[GGA-PBEsol] Ta4V2Si5 (space group C2/c), Sb substituting for Si (next to 3 Si, 5 Ta and 2 V), 1 in 20: DOS within ~0.4 eV of E_F = 0.566 states/eV per atom